Simulation summary

DFT-PBEsol predicts that Be4Ni3Si2 (No. 160) has an E_form of -0.4 eV/atom. DFT-r2SCAN gives Sm3O7P (No. 14) an E_form of -3.4 eV/atom.